First-principles data

SiOCH, modeled as methylated amorphous SiO2 with 2.8 Si-CH3 and 1.4 OH per nm², reaction O-H* + MoOF4 → O-MoOF3* + HF, 1.45 nm² supercell, gas pressure 10 Pa; transition-state theory on r²SCAN+rVV10 (remark: not checked against measurements; one patch of a glass that a learned potential made; the slab may have a lower form); Arrhenius activation energy for product desorption into the gas phase at 250 °C: 0.51 eV; base-10 logarithm of the Arrhenius A factor for release of the gaseous product from the surface, in s⁻¹, at 250 °C: 16.2; log10 of the rate coefficient for desorption of the gaseous product in s⁻¹ at 250 °C: 11.3
amorphous HfO2 with 6.7 OH per nm², reaction [C4H10O3P]H* + HfI4 → [C4H10O3P]HfI3* + HI at a full inhibitor layer of butylphosphonic acid (bound by BuPO3H2 + OH* → PC4H10O3* + H2O; 3.3 per nm²), 1.19 nm² cell, gas at 10 Pa; transition-state theory on r²SCAN+rVV10 (remark: not checked against measurements; one patch of a glass that a learned potential made; with estimated vibrations); Arrhenius activation energy for product desorption into the gas phase at 250 °C: 0.48 eV; base-10 logarithm of the Arrhenius A factor for release of the gaseous product from the surface, in s⁻¹, at 250 °C: 15.5; log10 of the rate coefficient for desorption of the gaseous product in s⁻¹ at 250 °C: 10.9
amorphous Si3N4 with surface densities of 4.3 NH2 and 4.3 NH per nm², reaction N-H* + Ru(EtCp)2 → N-Ru(EtCp)* + EtCpH (Ru(EtCp)2 = bis(ethylcyclopentadienyl)ruthenium) at a full inhibitor layer of acetic acid (bound by AcOH + NH2* → C2H3O2* + NH3; 4.3 per nm²), 1.16 nm² supercell, gas pressure 10 Pa; transition-state theory on optB88-vdW//r²SCAN+rVV10 (remark: not checked against measurements; its edge-sharing tetrahedra may be unusually reactive; one patch of a glass that a learned potential made; the slab has a lower form; with estimated vibrations); Arrhenius activation energy for product desorption into the gas phase at 250 °C: 0.75 eV; log10 of the rate coefficient for desorption of the gaseous product in s⁻¹ at 250 °C: 11.2
amorphous TiO2 surface bearing 4.1 OH groups per nm², reaction O-H* + MoOF4 → O-MoOF3* + HF, 1.46 nm² supercell, gas pressure 10 Pa; transition-state theory on optB88-vdW//r²SCAN+rVV10 (remark: not checked against measurements; one patch of a glass that a learned potential made); Arrhenius activation energy for product desorption into the gas phase at 250 °C: 0.41 eV; log10 of the rate coefficient for desorption of the gaseous product in s⁻¹ at 250 °C: 12.1
amorphous Al2O3 surface bearing 7.2 OH groups per nm², reaction O-H* + Hf(MeCp)2Me(OMe) → O-Hf(MeCp)2(OMe)* + CH4 (Hf(MeCp)2Me(OMe) = methoxo(methyl)bis(methylcyclopentadienyl)hafnium), 2.22 nm² supercell, gas pressure 10 Pa; transition-state theory on rev-vdW-DF2//r²SCAN+rVV10 (remark: not checked against measurements; one patch of a glass that a learned potential made; the slab has a lower form); Arrhenius activation energy for product desorption into the gas phase at 250 °C: 0.13 eV; log10 of the rate coefficient for desorption of the gaseous product in s⁻¹ at 250 °C: 12.4
bare Ru(0001), reaction [C7H5O]* + Ru(tmm)(CO)3 → [C7H5O]Ru(tmm)(CO)2* + CO (Ru(tmm)(CO)3 = tricarbonyl(trimethylenemethane)ruthenium) at a full inhibitor layer of benzaldehyde (bound by benzaldehyde → C7H5O* + ½ H2; 2.5 per nm²), 1.57 nm² cell, gas at 10 Pa; transition-state theory on rev-vdW-DF2//r²SCAN+rVV10 (remark: not checked against measurements; with estimated vibrations); Arrhenius activation energy for product desorption into the gas phase at 250 °C: 0.21 eV; log10 of the rate coefficient for desorption of the gaseous product in s⁻¹ at 250 °C: 12.6
amorphous Ta2O5 with 4.7 OH per nm², reaction O-H* + Ru(EtCp)2 → O-Ru(EtCp)* + EtCpH (Ru(EtCp)2 = bis(ethylcyclopentadienyl)ruthenium) at a full inhibitor layer of acetylacetone (enol) (bound by Hacac + OH* → C5H7O2* + H2O; 3.1 per nm²), less one molecule per cell,, 1.27 nm² cell, gas at 10 Pa; transition-state theory on optB88-vdW//r²SCAN+rVV10 (remark: not checked against measurements; one patch of a glass that a learned potential made; the slab has a lower form; with estimated vibrations); Arrhenius activation energy for product desorption into the gas phase at 250 °C: 1.45 eV; log10 of the rate coefficient for desorption of the gaseous product in s⁻¹ at 250 °C: 5.7
(0001) facet of wurtzite-type ZnO bearing 5.6 bridging hydroxyl (OH) groups per square nanometer, reaction O-H* + Hf(NMe2)4 → O-Hf(NMe2)3* + HNMe2 (Hf(NMe2)4 = tetrakis(dimethylamido)hafnium), 1.08 nm² supercell, gas pressure 10 Pa; transition-state theory on HSE06-D3(BJ)//r²SCAN+rVV10 (remark: not checked against measurements; the polar slab has an unscreened field); Arrhenius activation energy for product desorption into the gas phase at 250 °C: 0.73 eV; log10 of the rate coefficient for desorption of the gaseous product in s⁻¹ at 250 °C: 11.3
pristine (100) surface of TiN, reaction CHO2* → H* + CO2 at a full inhibitor layer of HCOOH (bound by HCOOH → CHO2* + ½ H2; 5.6 per nm²), supercell area of 1.78 nm²; transition-state theory on r²SCAN+rVV10 (remark: this method missed its lab check on layers' densities and losses); Arrhenius activation energy for product desorption into the gas phase at 250 °C: 0.68 eV; base-10 logarithm of the Arrhenius A factor for release of the gaseous product from the surface, in s⁻¹, at 250 °C: 15.2; log10 of the rate coefficient for desorption of the gaseous product in s⁻¹ at 250 °C: 8.7
hydroxylated monoclinic ZrO2(-111) with 4.5 bridging OH nm⁻², reaction OH* + EtOH → OEt* + H2O (EtOH = ethanol), 1.33 nm² supercell, gas pressure 10 Pa; transition-state theory on HSE06-D3(BJ)//r²SCAN+rVV10 (remark: not checked against measurements; an upper limit); Arrhenius activation energy for product desorption into the gas phase at 250 °C: 1.18 eV; log10 of the rate coefficient for desorption of the gaseous product in s⁻¹ at 250 °C: 5.5